- Cu₂BaGe (Pmmn, No. 59): r²SCAN theoretical density 6.44 g cm⁻³, signed distance to the hull of all other phases (positive above) 56 meV atom⁻¹, cohesive energy 3.73 eV per atom, density of states at the Fermi level 0.25 per eV per atom
- SnNbHf₂ (Cmcm, No. 63): r²SCAN theoretical density 11.53 g cm⁻³, signed distance to the hull of all other phases (positive above) -9 meV atom⁻¹, cohesive energy 5.92 eV per atom, density of states at the Fermi level 0.77 per eV per atom